First-principles data

## GeLi₂Te₄Zn (I4̄2m)
hybrid DFT (HSE06) results
computed E_gap: 1.3 eV

## AgAuIn₃Sn (Pmm2)
r²SCAN+SOC results
computed E_gap: 0.0 eV